DFT results

[r²SCAN] amorphous multicomponent oxide with In, Ga and Zn cations in a mole ratio of 5:1:3, O atom (bonded to 2 In and 2 Zn; 3.17 Å from the defect) at an O vacancy holding two H (charge +2; as one H on metal and a hydroxyl; the missing O was bonded to 3 In and 1 Zn; nearest metals In at 2.1 Å, In at 2.1 Å, In at 2.6 Å, Zn at 2.7 Å and In at 3.6 Å) (remark: not checked against measurements; a learned potential made the glass; includes a lasting rearrangement of the glass; without the cell's charged background, about 0.2 eV higher per unit of positive charge; with the core hole its sign may differ): initial-state ΔBE(O 1s) vs. the O mean in the defect-free film = 0.36 eV, change in the atom's initial-state O 1s binding energy on introducing the defect = 0.03 eV
[r²SCAN] low-density amorphous InGaZnO₄ (4.75 g/cm³), O atom (bonded to 1 In, 1 Ga and 1 Zn; to 1 Ga and 2 Zn without the defect; 2.65 Å from the defect) at an O vacancy (charge 0; the missing O was bonded to 2 In and 1 Ga; nearest metals In at 1.5 Å, Ga at 1.9 Å, Zn at 3.0 Å, In at 3.1 Å and Ga at 3.4 Å) (remark: not checked against measurements; a learned potential made the glass; includes a lasting rearrangement of the glass; with the core hole its sign may differ): initial-state ΔBE(O 1s) vs. the O mean in the defect-free film = -0.37 eV, change in the atom's initial-state O 1s binding energy on introducing the defect = -0.72 eV
[r²SCAN] a-InZnO (In:Zn = 1:1), O atom (bonded to 2 In and 1 Zn; 2.89 Å from the defect) at interstitial H (charge -1; as a hydroxyl; nearest metals Zn at 2.4 Å, Zn at 2.5 Å, In at 2.5 Å, In at 2.6 Å and In at 2.7 Å) (remark: not checked against measurements; a learned potential made the glass; it may ionize in a larger cell; metals trap two of the electrons, and in HSE06 such forms are almost never as stable as charge +1; includes a lasting rearrangement of the glass; without the cell's charged background, about 0.2 eV higher per unit of positive charge; with the core hole its sign may differ): initial-state ΔBE(O 1s) vs. the O mean in the defect-free film = -0.18 eV, change in the atom's initial-state O 1s binding energy on introducing the defect = -0.14 eV
[r²SCAN] amorphous multicomponent oxide with In, Ga and Zn cations in a mole ratio of 4:2:3, O atom (bonded to 1 In and 2 Ga; 3.28 Å from the defect) at an O vacancy (charge 0; the missing O was bonded to 2 In and 2 Ga; nearest metals Ga at 1.5 Å, Ga at 1.9 Å, In at 2.4 Å, In at 2.5 Å and Zn at 3.5 Å) (remark: not checked against measurements; a learned potential made the glass; it may ionize in a larger cell; with the core hole its sign may differ): initial-state ΔBE(O 1s) vs. the O mean in the defect-free film = 0.43 eV, change in the atom's initial-state O 1s binding energy on introducing the defect = -0.07 eV
[r²SCAN] amorphous In-Ga-Zn oxide (In:Ga:Zn = 3:1:2), O atom (bonded to 2 In and 1 Ga; 3.48 Å from the defect) at an O vacancy holding one H (charge -1; as H on metal; the missing O was bonded to 2 In and 1 Ga; nearest metals Ga at 1.8 Å, In at 2.2 Å, In at 2.4 Å, Ga at 3.4 Å and Zn at 3.5 Å) (remark: not checked against measurements; a learned potential made the glass; it may ionize in a larger cell; metals trap two of the electrons, and in HSE06 such forms are almost never as stable as charge +1; without the cell's charged background, about 0.2 eV higher per unit of positive charge; with the core hole its sign may differ): initial-state ΔBE(O 1s) vs. the O mean in the defect-free film = -0.22 eV, change in the atom's initial-state O 1s binding energy on introducing the defect = -0.10 eV
[r²SCAN] amorphous multicomponent oxide with In, Ga and Zn cations in a mole ratio of 2:1:3, O atom (bonded to 1 In and 3 Zn; 3.21 Å from the defect) at an O vacancy (charge 0; the missing O was bonded to 1 In, 1 Ga and 2 Zn; nearest metals Ga at 1.7 Å, In at 1.9 Å, Zn at 2.0 Å, Zn at 2.6 Å and Ga at 2.8 Å) (remark: not checked against measurements; a learned potential made the glass; it may ionize in a larger cell; with the core hole its sign may differ): initial-state ΔBE(O 1s) vs. the O mean in the defect-free film = -0.49 eV, change in the atom's initial-state O 1s binding energy on introducing the defect = -0.04 eV
[r²SCAN] amorphous multicomponent oxide with In, Ga and Zn cations in a mole ratio of 1:3:6, O atom (neighbours Zn at 1.87 Å (which has 4 O), In at 2.05 Å (5 O), In at 2.07 Å (6 O); 2.4 Å from the defect) at interstitial H (charge -1; as H on metal; nearest metals Ga at 1.6 Å, Zn at 2.1 Å, In at 2.7 Å, Zn at 3.2 Å and Ga at 3.3 Å) (remark: not checked against measurements; a learned potential made the glass; usually not the lowest form at this charge; includes a lasting rearrangement of the glass; without the cell's charged background, about 0.2 eV higher per unit of positive charge; with the core hole its sign may differ): initial-state ΔBE(O 1s) vs. the O mean in the defect-free film = -0.70 eV, change in the atom's initial-state O 1s binding energy on introducing the defect = -0.92 eV
[r²SCAN] a-GaZnO (Ga:Zn = 1:1), O atom (bonded to 2 Ga and 2 Zn; 3.81 Å from the defect) at interstitial H (charge +1; as a hydroxyl; nearest metals Ga at 2.4 Å, Ga at 2.6 Å, Zn at 2.6 Å, Zn at 2.6 Å and Zn at 2.6 Å) (remark: not checked against measurements; a learned potential made the glass; includes a lasting rearrangement of the glass; without the cell's charged background, about 0.2 eV higher per unit of positive charge; with the core hole its sign may differ): initial-state ΔBE(O 1s) vs. the O mean in the defect-free film = 0.16 eV, change in the atom's initial-state O 1s binding energy on introducing the defect = 0.22 eV
[r²SCAN] Ga₂O₃ (amorphous), O atom (bonded to 3 Ga; 2.55 Å from the defect) at interstitial H (charge -1; as H on metal; nearest metals Ga at 1.6 Å, Ga at 1.9 Å, Ga at 2.8 Å, Ga at 2.9 Å and Ga at 2.9 Å) (remark: not checked against measurements; a learned potential made the glass; usually not the lowest form at this charge; without the cell's charged background, about 0.2 eV higher per unit of positive charge; with the core hole its sign may differ): initial-state ΔBE(O 1s) vs. the O mean in the defect-free film = -0.04 eV, change in the atom's initial-state O 1s binding energy on introducing the defect = -0.38 eV
[r²SCAN] amorphous multicomponent oxide with In, Ga and Zn cations in a mole ratio of 2:2:1, O atom (bonded to 1 In and 2 Ga; 3.86 Å from the defect) at interstitial H (charge -1; as H on metal; nearest metals In at 1.7 Å, Ga at 2.5 Å, Ga at 2.6 Å, Zn at 3.2 Å and Ga at 3.3 Å) (remark: not checked against measurements; a learned potential made the glass; usually not the lowest form at this charge; includes a lasting rearrangement of the glass; without the cell's charged background, about 0.2 eV higher per unit of positive charge; with the core hole its sign may differ): initial-state ΔBE(O 1s) vs. the O mean in the defect-free film = -0.06 eV, change in the atom's initial-state O 1s binding energy on introducing the defect = 0.02 eV
[r²SCAN] a-InZnO (In:Zn = 1:3), O atom (bonded to 1 In and 3 Zn; 3.56 Å from the defect) at an O vacancy (charge 0; the missing O was bonded to 1 In and 3 Zn; nearest metals Zn at 1.7 Å, Zn at 1.8 Å, In at 2.0 Å, Zn at 2.4 Å and In at 3.3 Å) (remark: not checked against measurements; a learned potential made the glass; with the core hole its sign may differ): initial-state ΔBE(O 1s) vs. the O mean in the defect-free film = -0.34 eV, change in the atom's initial-state O 1s binding energy on introducing the defect = 0.07 eV
[r²SCAN] amorphous In-Ga-Zn oxide (In:Ga:Zn = 1:1:2), O atom (bonded to 2 In and 2 Zn; 3.08 Å from the defect) at an O vacancy holding one H (charge +1; as H on metal; the missing O was bonded to 1 In and 2 Zn; nearest metals Zn at 1.8 Å, Zn at 1.9 Å, In at 2.8 Å, Zn at 2.8 Å and Zn at 3.3 Å) (remark: not checked against measurements; a learned potential made the glass; without the cell's charged background, about 0.2 eV higher per unit of positive charge; with the core hole its sign may differ): initial-state ΔBE(O 1s) vs. the O mean in the defect-free film = -0.13 eV, change in the atom's initial-state O 1s binding energy on introducing the defect = 0.03 eV
[r²SCAN] a-InGaO (In:Ga = 3:1), O atom (bonded to 3 In and 1 Ga; to 3 In without the defect; 3.38 Å from the defect) at an O vacancy (charge +2; the missing O was bonded to 3 In and 1 Ga; nearest metals Ga at 1.9 Å, In at 2.3 Å, In at 2.5 Å, In at 2.5 Å and In at 3.4 Å) (remark: not checked against measurements; a learned potential made the glass; includes a lasting rearrangement of the glass; without the cell's charged background, about 0.2 eV higher per unit of positive charge; with the core hole its sign may differ): initial-state ΔBE(O 1s) vs. the O mean in the defect-free film = 0.46 eV, change in the atom's initial-state O 1s binding energy on introducing the defect = 0.60 eV
[r²SCAN] amorphous multicomponent oxide with In, Ga and Zn cations in a mole ratio of 2:3:1, O atom (bonded to 1 In and 2 Ga; 2.95 Å from the defect) at interstitial H (charge -1; as a hydroxyl; nearest metals Zn at 2.5 Å, Ga at 2.6 Å, In at 2.8 Å, In at 2.9 Å and In at 3.0 Å) (remark: not checked against measurements; a learned potential made the glass; metals trap two of the electrons, and in HSE06 such forms are almost never as stable as charge +1; includes a lasting rearrangement of the glass; without the cell's charged background, about 0.2 eV higher per unit of positive charge; with the core hole its sign may differ): initial-state ΔBE(O 1s) vs. the O mean in the defect-free film = -0.10 eV, change in the atom's initial-state O 1s binding energy on introducing the defect = -0.16 eV
[r²SCAN] amorphous In-Ga-Zn oxide (In:Ga:Zn = 5:1:6), O atom (bonded to 1 In and 2 Zn; 2.64 Å from the defect) at an O vacancy holding one H (charge +1; as H on metal; the missing O was bonded to 2 In and 2 Zn; nearest metals Zn at 2.0 Å, In at 2.2 Å, Zn at 2.2 Å, In at 2.3 Å and Ga at 3.7 Å) (remark: not checked against measurements; a learned potential made the glass; without the cell's charged background, about 0.2 eV higher per unit of positive charge; with the core hole its sign may differ): initial-state ΔBE(O 1s) vs. the O mean in the defect-free film = 0.12 eV, change in the atom's initial-state O 1s binding energy on introducing the defect = 0.36 eV
[r²SCAN] a-GaZnO (Ga:Zn = 1:2), O atom (bonded to 2 Ga and 2 Zn; 2.93 Å from the defect) at an O vacancy holding one H (charge +1; as H on metal; the missing O was bonded to 2 Ga and 2 Zn; nearest metals Ga at 1.7 Å, Zn at 2.5 Å, Zn at 2.7 Å, Zn at 3.4 Å and Ga at 3.6 Å) (remark: not checked against measurements; a learned potential made the glass; includes a lasting rearrangement of the glass; without the cell's charged background, about 0.2 eV higher per unit of positive charge; with the core hole its sign may differ): initial-state ΔBE(O 1s) vs. the O mean in the defect-free film = 0.40 eV, change in the atom's initial-state O 1s binding energy on introducing the defect = -0.24 eV
[r²SCAN] In₂O₃ (amorphous), O atom (bonded to 4 In; 3.93 Å from the defect) at an O vacancy holding two H (charge +2; as one H on metal and a hydroxyl; the missing O was bonded to 4 In; nearest metals In at 2.0 Å, In at 2.3 Å, In at 2.4 Å, In at 3.0 Å and In at 3.7 Å) (remark: not checked against measurements; a learned potential made the glass; without the cell's charged background, about 0.2 eV higher per unit of positive charge; with the core hole its sign may differ): initial-state ΔBE(O 1s) vs. the O mean in the defect-free film = 0.11 eV, change in the atom's initial-state O 1s binding energy on introducing the defect = -0.05 eV
[r²SCAN] amorphous multicomponent oxide with In, Ga and Zn cations in a mole ratio of 1:1:4, O atom (bonded to 3 Zn; to 4 Zn without the defect; 3.34 Å from the defect) at an O vacancy holding one H (charge -1; as H on metal; the missing O was bonded to 1 Ga and 2 Zn; nearest metals Zn at 1.6 Å, Zn at 1.7 Å, Zn at 2.1 Å, Zn at 2.2 Å and Zn at 3.3 Å) (remark: not checked against measurements; a learned potential made the glass; it may ionize in a larger cell; metals trap two of the electrons, and in HSE06 such forms are almost never as stable as charge +1; includes a lasting rearrangement of the glass; without the cell's charged background, about 0.2 eV higher per unit of positive charge; with the core hole its sign may differ): initial-state ΔBE(O 1s) vs. the O mean in the defect-free film = -0.70 eV, change in the atom's initial-state O 1s binding energy on introducing the defect = -0.34 eV
[r²SCAN] amorphous multicomponent oxide with In, Ga and Zn cations in a mole ratio of 4:1:1, O atom (neighbours Zn at 1.97 Å (which has 4 O), In at 2.17 Å (5 O), In at 2.25 Å (6 O), In at 2.33 Å (6 O)), defect-free, quenched sample 1 (remark: not checked against measurements; a learned potential made the glass): initial-state ΔBE(O 1s) vs. the O mean in the defect-free film = -0.01 eV
[r²SCAN] amorphous Ga-Zn oxide (Ga:Zn = 1:5), O atom (bonded to 1 Ga and 2 Zn; 3.47 Å from the defect) at interstitial H (charge +1; as a hydroxyl; nearest metals Zn at 2.6 Å, Zn at 2.7 Å, Zn at 2.8 Å, Zn at 3.0 Å and Zn at 3.0 Å) (remark: not checked against measurements; a learned potential made the glass; includes a lasting rearrangement of the glass; without the cell's charged background, about 0.2 eV higher per unit of positive charge; with the core hole its sign may differ): initial-state ΔBE(O 1s) vs. the O mean in the defect-free film = -0.89 eV, change in the atom's initial-state O 1s binding energy on introducing the defect = -0.03 eV
[r²SCAN] amorphous multicomponent oxide with In, Ga and Zn cations in a mole ratio of 1:3:2, O atom (bonded to 3 Ga; 3.02 Å from the defect) at an O vacancy holding one H (charge -1; as H on metal; the missing O was bonded to 1 In, 1 Ga and 2 Zn; nearest metals Zn at 1.4 Å, Ga at 1.6 Å, Zn at 2.3 Å, In at 2.4 Å and Ga at 3.4 Å) (remark: not checked against measurements; a learned potential made the glass; it may ionize in a larger cell; metals trap two of the electrons, and in HSE06 such forms are almost never as stable as charge +1; without the cell's charged background, about 0.2 eV higher per unit of positive charge; with the core hole its sign may differ): initial-state ΔBE(O 1s) vs. the O mean in the defect-free film = 0.48 eV, change in the atom's initial-state O 1s binding energy on introducing the defect = -0.56 eV
[r²SCAN] amorphous multicomponent oxide with In, Ga and Zn cations in a mole ratio of 2:1:1, O atom (bonded to 1 In and 2 Ga; 3.25 Å from the defect) at an O vacancy holding one H (charge -1; as H on metal; the missing O was bonded to 2 In and 1 Ga; nearest metals Ga at 1.5 Å, In at 1.7 Å, In at 2.3 Å, Ga at 3.8 Å and In at 3.9 Å) (remark: not checked against measurements; a learned potential made the glass; metals trap two of the electrons, and in HSE06 such forms are almost never as stable as charge +1; without the cell's charged background, about 0.2 eV higher per unit of positive charge; with the core hole its sign may differ): initial-state ΔBE(O 1s) vs. the O mean in the defect-free film = -0.44 eV, change in the atom's initial-state O 1s binding energy on introducing the defect = -0.11 eV
[r²SCAN] amorphous multicomponent oxide with In, Ga and Zn cations in a mole ratio of 2:1:2, O atom (bonded to 2 In and 2 Zn; 3.92 Å from the defect) at interstitial H (charge +1; as a hydroxyl; nearest metals Zn at 2.4 Å, In at 2.5 Å, Ga at 2.5 Å, Ga at 2.5 Å and Zn at 2.6 Å) (remark: not checked against measurements; a learned potential made the glass; without the cell's charged background, about 0.2 eV higher per unit of positive charge; with the core hole its sign may differ): initial-state ΔBE(O 1s) vs. the O mean in the defect-free film = -0.26 eV, change in the atom's initial-state O 1s binding energy on introducing the defect = 0.11 eV
[r²SCAN] amorphous In-Ga-Zn oxide (In:Ga:Zn = 1:2:1), O atom (bonded to 1 In and 2 Ga; 2.71 Å from the defect) at an O vacancy holding one H (charge +1; as H on metal; the missing O was bonded to 1 In, 2 Ga and 1 Zn; nearest metals Zn at 1.9 Å, In at 2.0 Å, Ga at 2.4 Å, Ga at 2.9 Å and Ga at 3.2 Å) (remark: not checked against measurements; a learned potential made the glass; includes a lasting rearrangement of the glass; without the cell's charged background, about 0.2 eV higher per unit of positive charge; with the core hole its sign may differ): initial-state ΔBE(O 1s) vs. the O mean in the defect-free film = 0.07 eV, change in the atom's initial-state O 1s binding energy on introducing the defect = -0.11 eV